When a Ga atom (bonded to 5 O; 2.40 Å from the defect) at interstitial H (charge -1; as a hydroxyl; nearest metals Ga at 2.4 Å, Ga at 2.4 Å, Ga at 2.5 Å, In at 2.6 Å and Ga at 3.1 Å) in In-Ga-O in the amorphous phase (In:Ga at. ratio 1:2) is calculated with r2SCAN meta-GGA (remark: not checked against measurements; a learned potential made the glass; metals trap two of the electrons, and in HSE06 such forms are almost never as stable as charge +1; includes a lasting rearrangement of the glass; without the cell's charged background, about 0.2 eV higher per unit of positive charge; with the core hole its sign may differ), the Ga 1s BE shift (initial state only) vs. mean Ga BE of the defect-free film is 0.05 eV and the initial-state Ga 1s core-level binding energy shift relative to the same atom in the defect-free structure is -0.22 eV. When a Ta_Hf-Y_Hf pair in orthorhombic hafnium(IV) oxide (HfO2) [No. 29] (charge +1, spin 1/2, about C1 symmetry, nucleus: Hf with 7 O at 2.05 to 2.21 Å, 2.15 Å from the atom with the most spin) is calculated with r²SCAN on HSE06 geometries (remark: the electron may be partly the host's own), the net unpaired spin inside the atomic Voronoi polyhedron is -0.016 electrons. When an N atom (in C10H24N3W; bonded to C and W, and to Ti of the surface) of the adsorbed product of the step W(NtBu)2(NMe2)2 → W(NtBu)2(NMe2)* + NMe2* on bare TiN(100) surface (adsorption density 0.86 nm⁻²) is calculated with RPBE ΔSCF on r²SCAN+rVV10 geometries (remark: not checked against measurements; the product may have lower forms), the core-level N 1s binding-energy shift (relative to N bonded to C and W in gaseous W(NtBu)2(NMe2)2, after adding the adsorbate-free surface's work function) is -1.87 eV. We ran DFT (PBEsol) on diffusion of the interstitial N along the coincidence interface of Al3Sc(111) with N-terminated wurtzite AlN(000-1) (4:13 surface unit cells, twist angle 13.9°, in-plane strain in AlN of 3.2% and 3.2%) (remark: the same calculation in r2SCAN missed its lab check; an idealized interface) and found that its point-defect segregation energy from bulk Al3Sc (negative if exothermic) is -1.35 eV. We ran rev-vdW-DF2 on the reaction CuH* → Cu* + H* on Al/Cu-terminated θ-CuAl2(101) and found that its breaking Cu-H bond distance at the TS is 2.28 Å, its ν_imag of the transition state (magnitude, slab frozen) is 207 cm-1, its Bader charge on the adsorbate in the transition state (net) is -1.44 e and its ΔZPE‡ (forward) is -0.04 eV. We ran RPBE on rescaled r²SCAN geometries on I at a vacancy trap on the Ni sublattice of trigonal Al3Ni2 [No. 164] (4 Ni and 5 Al around I, one Al hop giving V_Al + Al_Ni, vacancy E_f included, I uptake from HI with H2 evolution, removed Ni relative to its elemental phase) (remark: not checked against measurements) and found that its dissolution energy neglecting zero-point vibrations is 5.11 eV and its solution energy including r2SCAN zero-point energy is 5.13 eV. We ran LC-ωPBE-D3(BJ)/SMD//B3LYP-D4 with no outer waters on the aqueous conversion of [Mn(C2H4NO2)(OH)(H2O)3] (distorted octahedral, sextet, ligand bound by 1 amine N and 1 carboxyl O) to [Mn(C2H4NO2)(OH)(H2O)] (tetrahedral, sextet, ligand bound by 1 amine N and 1 carboxyl O) (balanced by liquid water; ligand, in any protonation state: glycinate) (remark: not checked against measurements) and found that its standard Gibbs free energy change at 25 °C is -6.3 kJ mol⁻¹. When BN in the cubic F-43m structure with 6.25% of the N atoms replaced by Se (5.3×10²¹ cm⁻³) (neutral dopants in a periodic supercell, undoped r2SCAN lattice parameters, without SOC) is calculated with HSE06 on r²SCAN geometries (remark: not checked against measurements), the impurity scattering potential for electrons (rms matrix element times cell volume) at q = 1.74 Å⁻¹ and 0.00 eV from the conduction band edge is 57 eV Å³.